Compound  Case  Method  Remark  Thermochemical onset at 0 K [eV]
H atom elimination from GeH₂(OH)₂ upon gas-phase electron capture to leave the GeH(OH)₂⁻ anion  -  CCSD(T)//ωB97X-D3(BJ)  not checked against measurements  1.63
the gas-phase dissociative electron attachment e⁻ + Ir(Me-amd)(CO)2 → Ir(CO)2 + Me-amd⁻  Me-amd: N,N'-dimethylacetamidinato  r2SCAN-D4//ωB97X-D3(BJ)  not checked against measurements  2.78
electron-impact fragmentation of BHBr₂ gas into the cation BBr₂⁺ and the atomic anion H⁻  -  PBE0-D3(BJ)//ωB97X-D3(BJ)  not checked against measurements  10.85
electron-impact dissociative attachment of CS₂ gas forming CS and S⁻  -  ωB97M-V//ωB97X-D3(BJ)  not checked against measurements  2.46
the gas-phase ion-pair formation e⁻ + GaCl2(AsH3) → GaCl(AsH3)⁺ + Cl⁻ + e⁻  -  PBE0-D3(BJ)//ωB97X-D3(BJ)  not checked against measurements  7.10
gas-phase dissociative electron attachment e⁻ + HNEt2 → NEt2⁻ + H  parent molecule: diethylamine  r2SCAN-D4//ωB97X-D3(BJ)  not checked against measurements  3.10
the gas-phase dissociative electron attachment e⁻ + P(OH)3 → P(OH)2 + OH⁻  -  ωB97M-V//ωB97X-D3(BJ)  not checked against measurements  2.82
gas-phase electron-impact dissociative ionization e + MoOS₂ → MoS₂⁺ + O + 2e  -  PBE0-D3(BJ)//ωB97X-D3(BJ)  not checked against measurements  13.79
fragmentation of gaseous C₂F₅COF into CF₂CFO and CF₃⁻ upon electron capture  parent molecule: pentafluoropropionyl fluoride  r2SCAN-D4//ωB97X-D3(BJ)  not checked against measurements  1.66
electron-impact fragmentation of InClBr₂ gas into the cation InBr₂⁺ and the atomic anion Cl⁻  -  ωB97M-V//ωB97X-D3(BJ)  not checked against measurements  7.87
the gas-phase dissociative electron attachment e⁻ + SiMeCl2 → SiCl2⁻ + CH3  -  PBE0-D3(BJ)//ωB97X-D3(BJ)  not checked against measurements  0.87
gas-phase ion-pair formation e⁻ + ZnMe(NiPr2) → Zn(NiPr2)⁺ + CH3⁻ + e⁻  -  r2SCAN-D4//ωB97X-D3(BJ)  not checked against measurements; a ground state's spin is unsure  10.00
electron-impact fragmentation of CHCl gas into the cation CCl⁺ and the atomic anion H⁻  -  CCSD(T)//ωB97X-D3(BJ)  not checked against measurements; a ground state's spin is unsure; spin-contaminated  11.36
the gas-phase dissociative ionization e⁻ + ZrF(OH)2 → Zr(OH)2 + F⁺ + 2 e⁻  -  r2SCAN-D4//ωB97X-D3(BJ)  not checked against measurements; a ground state's spin is unsure  24.47
the gas-phase ion-pair formation e⁻ + TiCl(NH2)3 → TiCl(NH2)2⁺ + NH2⁻ + e⁻  -  B2GP-PLYP-D3(BJ)//ωB97X-D3(BJ)  not checked against measurements  10.09
electron-induced cleavage of a free Co(SiCl₃)(CO)₂ molecule into neutral Co(CO)₂, the SiCl₃⁺ fragment ion and 2 outgoing electrons  -  PBE0-D3(BJ)//ωB97X-D3(BJ)  not checked against measurements; the double hybrid and the other functionals disagree; a ground state's spin is unsure  10.11